DFT results

Within DFT (PBEsol), the (10-10) facet of Mg-Mn-Ga compound Mg6MnGa2 [P-62m, no. 189] (slab thickness = 6.9 Å) (remark: not the ground state) is found to have an E_surf of 0.8 J m-2.
an ordered Mg0.5Hg0.5Se(100) slab [Pna2_1, no. 33] (slab thickness = 11.1 Å) was studied in r²SCAN+D3(BJ)-ATM+SOC (remark: doubtful: it includes the strain energy of another functional's geometry), where its E_surf equals 0.4 J m-2.
The (11-20) facet of palladium telluride PdTe [R3m, no. 160] (slab thickness = 22.1 Å) was studied in vdW-DF-cx (remark: doubtful: it includes the strain energy of another functional's geometry), where its E_surf equals 0.7 J m-2.
The (010) facet of yttrium aluminum chloride Y4AlCl5 [C2/m, no. 12] (slab thickness = 5.6 Å) was studied in AM05 (remark: doubtful: it includes the strain energy of another functional's geometry), where its E_surf equals 0.7 J m-2.
The (100) facet of indium gallium aluminum arsenide InGa3Al2As6 [C2, no. 5] (slab thickness = 6.1 Å) was studied in DFT (PBEsol), where its E_surf equals 0.8 J m-2.
The (001) facet of Y-Ir compound Y5Ir2 [C2/c, no. 15] (slab thickness = 7.1 Å) was studied in CHGNet 0.3.0 (machine-learned potential), where its E_surf equals 0.8 J m-2.
The (001) facet of V-W-Mo compound V7W2Mo2 [C2/m, no. 12] (slab thickness = 5.7 Å) was studied in r2SCAN meta-GGA, where its E_surf equals 3.2 J m-2.
Within r²SCAN+D3(BJ), the (010) surface of Bi2InO4F [C2/m] (8.5 Å film) is found to have an E_surf of 1.2 J m-2.
Within DFT (PBEsol), the (110) facet of niobium cobalt germanide NbCoGe [F-43m, no. 216] (slab thickness = 6.0 Å) is found to have an E_surf of 2.7 J m-2.
Within HSE03, the (111) facet of W-Al compound WAl [Fd-3m, no. 227] (slab thickness = 10.8 Å) (remark: doubtful: it includes the strain energy of another functional's geometry) is found to have an E_surf of 2.3 J m-2.
Within r²SCAN+SOC, the (101) facet of Hf-Pd-Zn compound HfPd4Zn5 [P4/mmm, no. 123] (slab thickness = 12.1 Å) (remark: doubtful: it includes the strain energy of another functional's geometry) is found to have an E_surf of 1.7 J m-2.
The (100) surface of Tl4InBr5 [I4/m] (10.3 Å film) was studied in DFT-LDA (remark: doubtful: it includes the strain energy of another functional's geometry), where its E_surf equals 0.2 J m-2.
an ordered Ga0.2Al0.8N(110) slab [I4/m, no. 87] (slab thickness = 18.3 Å) was studied in vdW-DF3-opt2 (remark: doubtful: it includes the strain energy of another functional's geometry), where its E_surf equals 2.5 J m-2.
Within PET-MAD-S 1.6 (machine-learned potential), the (110) facet of sodium thallium aluminum fluoride NaTl2AlF6 [Fm-3m, no. 225] (slab thickness = 5.9 Å) is found to have an E_surf of 0.4 J m-2.
The (001) facet of vanadium phosphide VP4 [C2/c, no. 15] (slab thickness = 10.8 Å) was studied in r²SCAN+rVV10 (remark: doubtful: it includes the strain energy of another functional's geometry), where its E_surf equals 1.2 J m-2.
The (110) facet of Ca-Ni-In compound CaNiIn4 [Cmcm, no. 63] (slab thickness = 12.7 Å) was studied in r2SCAN meta-GGA, where its E_surf equals 0.9 J m-2.
Within DFT (PBEsol), an ordered Mg0.5Zn0.5La(110) slab [Fm-3m, no. 225] (slab thickness = 8.0 Å) is found to have an E_surf of 0.8 J m-2.
Within HSE06 hybrid DFT, the (110) facet of Ir-Co-Ga compound IrCoGa2 [P4/mmm, no. 123] (slab thickness = 8.3 Å) (remark: doubtful: it includes the strain energy of another functional's geometry) is found to have an E_surf of 1.2 J m-2.
The (001) surface of Ti6C2O [P42/mnm] (4.6 Å film) was studied in DFT (PBEsol), where its E_surf equals 3.3 J m-2.
Within PET-OMat-S (machine-learned potential), the (001) facet of yttrium silver selenide Y2AgSe [Cmcm, no. 63] (slab thickness = 6.2 Å) is found to have an E_surf of 0.9 J m-2.
an ordered CdSe0.5Te0.5(100) slab [P4/nmm, no. 129] (slab thickness = 8.3 Å) was studied in PBEsol+D3(BJ) (remark: doubtful: it includes the strain energy of another functional's geometry), where its E_surf equals 0.5 J m-2.
an YSeF(11-20) slab [P6_3/mmc, no. 194] (slab thickness = 5.9 Å) was studied in r²SCAN+SOC, where its E_surf equals 0.9 J m-2.
The (110) facet of Ru-Rh compound Ru4Rh5 [I4/mmm, no. 139] (slab thickness = 11.3 Å) was studied in r2SCAN meta-GGA, where its E_surf equals 3.3 J m-2.
Within r2SCAN meta-GGA, the (100) surface of EuIn4 [C2/m] (11.1 Å film) is found to have an E_surf of 0.6 J m-2.